the elementary step HF(ads) + O(ads) → OH(ads) + F(ads) on Mo(321) was studied in rev-vdW-DF2 (remark: not checked against measurements), where its surface reaction energy ΔE, each adsorbate in its own cell equals -1.35 eV.
Within RPBE//rev-vdW-DF2, cyclo[C(CH2CH2)CH(O)CHCHCHCH]_ads → cyclo[C(CH2CH)CH(O)CHCHCHCH]_ads + H_ads at the ruthenium (10-11) surface (remark: not checked against measurements) is found to have a surface reaction energy ΔE, each adsorbate in its own cell of -0.28 eV.
The reaction O-H* + Ru(dmbd)(CO)3 → O-Ru(CO)3(dmbd·H)* (Ru(dmbd)(CO)3 = tricarbonyl(2,3-dimethylbutadiene)ruthenium) on methylated a-SiO2 slab modeling SiOCH, bearing 2.8 Si-CH3 groups and 1.4 OH groups per nm² (1.45 nm² cell) was studied in r2SCAN+rVV10 (remark: not checked against measurements; one patch of a glass that a learned potential made; the slab may have a lower form), where its reaction energy to the adsorbed products, relative to the separated reactants equals -0.70 eV.